Calculated properties

| Formula | Space group | System | Method | Remark | Computed bandgap energy [eV] | measured |
|---|---|---|---|---|---|---|
| CaF2 | Pmc21 | (010) surface, 8.3 Å film | DFT-PBEsol | - | 5.72 | bulk CaF2 (Fm-3m): band gap = 12.2 eV |
| HgSiN2 | P3m1 | (11-20) slab, slab thickness = 7.8 Å | DFT-PBE | doubtful: the cells may differ in a second way, such as a distortion that only some of them made, so their differences needn't come from the stated change | 0.52 | - |
| AlBNAs | P-6m2 | - | DFT-HSE06 | - | 1.00 | - |
| Ga3AsSb2 | Cmc21 | - | DFT-r2SCAN | - | 0.21 | - |